Simulation summary

[OFR2] Al5Mo (P6322) (remark: doubtful: it includes the strain energy of another functional's geometry): relative energy vs. the P321 polymorph = -3.34 meV atom⁻¹